First-principles data

Formula  Space group  Method  Reflectance (λ = 450 nm) [%]  Reflectance (λ = 550 nm) [%]  Reflectance (λ = 633 nm) [%]  Reflectance (λ = 650 nm) [%]
Rh<sub>2</sub>MnIn  P4/mmm, tetragonal  DFT-r2SCAN  43  52  55  55
Zr<sub>6</sub>Co<sub>2</sub>Ru  Immm, orthorhombic  DFT-r2SCAN  58  59  59  59
ordered Zr<sub>0.5</sub>Ti<sub>0.5</sub>Cu  Fm-3m, cubic  DFT-r2SCAN  43  37  47  50
LaPdZn<sub>3</sub>  Cmcm, orthorhombic  DFT-r2SCAN  59  66  65  65
V<sub>2</sub>Ga<sub>3</sub>Al<sub>4</sub>  C2/m, monoclinic  DFT-r2SCAN  56  57  57  57
Y<sub>2</sub>PSe  R-3m, rhombohedral  DFT-r2SCAN  24  16  9  9
Mg4IrPd3  P4/mmm  DFT-r2SCAN  55  59  68  69
Ca<sub>2</sub>AgSn<sub>5</sub>  I-42m, tetragonal  DFT-r2SCAN  71  73  73  73
Y2Ni4Al3  Cmce  DFT-r2SCAN  49  56  58  58
MgFeRh<sub>2</sub>C  P4/mmm, tetragonal  DFT-r2SCAN  51  49  50  50
CsCl-type NdZn  -  DFT-r2SCAN  54  54  56  57
Sc<sub>4</sub>RuPt<sub>3</sub>  I4/mmm, tetragonal  DFT-r2SCAN  35  45  56  58
SrYBi<sub>2</sub>  R-3m, rhombohedral  r2SCAN+rVV10  24  31  34  35
Mg<sub>2</sub>Rh<sub>3</sub>In<sub>2</sub>  R-3m, rhombohedral  DFT-r2SCAN  42  58  63  63
SrSc<sub>4</sub>Cu<sub>5</sub>  P4/mmm, tetragonal  DFT-r2SCAN  32  40  47  48
V3Al  Pm-3n  DFT-r2SCAN  55  58  56  56